Simulation summary

- Fe7RhN2 in Fm-3m: DFT-r2SCAN mean Bader charge (Fe) 0.55 e, mean Bader charge (Rh) -0.80 e, mean Bader charge (N) -1.54 e
- Y8Ge3Se4S in R-3m: DFT-r2SCAN mean Bader basin volume (Y) 16.0 Å³, mean Bader basin volume (Ge) 34.0 Å³, mean Bader basin volume (Se) 32.9 Å³, mean Bader basin volume (S) 29.3 Å³
- CsCeS2Cl in P21/m: r²SCAN+rVV10 band centre from the valence band top (filled shells, S 3p) -1.02 eV, electrons per atom (filled shells, Cl 3p) 5.5, band centre from the valence band top (filled shells, Cl 3p) -2.04 eV
- K3InCl4 in Cmmm: r²SCAN+rVV10 electron density of states mass 1.2 m_e, effective density of conduction states at 300 K 3.4e+19 per cm³, distance to the next conduction band 0.59 eV, hole mass 6.9 m_e, hole density of states mass 13 m_e, effective density of valence states at 300 K 1.1e+21 per cm³
- Cu4Au3Ga4 in P1: DFT-r2SCAN volume 15.0 Å³/atom
- Na6Sn2Se7 in C2/c: r²SCAN+rVV10 hole mass (at 22° from [10−1]) 0.63 m_e, hole mass (along b) 7.0 m_e, hole mass (at 6° from [101]) 7.6 m_e
- filled skutterudite LaRu4P12: DFT-r2SCAN mean Bader basin volume (La) 19.1 Å³, mean Bader basin volume (Ru) 15.0 Å³, mean Bader basin volume (P) 15.4 Å³
- CH2N4O in P41212: r²SCAN+rVV10 electrons per atom (filled shells, N 2p) 3.4, band centre from the valence band top (filled shells, N 2p) -5.09 eV
- Ag5Zn3 in Cmmm: DFT-r2SCAN electrons per atom (filled shells, Ag 4d) 9.9, band centre from the Fermi level (filled shells, Ag 4d) -5.22 eV, electrons per atom (filled shells, Zn 3d) 10, band centre from the Fermi level (filled shells, Zn 3d) -7.79 eV
- Ti5Sb3P in P63/mcm: DFT-r2SCAN states at the Fermi level per eV per atom of its element (Ti 3d) 1.09, states at the Fermi level per eV per atom of its element (Sb 5s) 0.011, states at the Fermi level per eV per atom of its element (Sb 5p) 0.093, states at the Fermi level per eV per atom of its element (P 3p) 0.16
- CaIrSn5 in P4/mmm: DFT-r2SCAN states at the Fermi level per eV per atom of its element (Ca 3d) 0.11, states at the Fermi level per eV per atom of its element (Ir 5d) 0.36, states at the Fermi level per eV per atom of its element (Sn 5s) 0.077, states at the Fermi level per eV per atom of its element (Sn 5p) 0.25
- Zr2Ir4P3 in P-62m: DFT-r2SCAN volume 15.2 Å³/atom